Crystal & Case & Functional & Remark & Shortest Si_ads–N_surf bond distance [Å] \\
\hline
SiF$_{2}$ on the TiN(111) surface passivated by a complete layer of NH where the next N layer would be & adsorbed as the whole molecule, 1.08 per square nanometre & vdW-DF2 & an idealized termination & 1.72 \\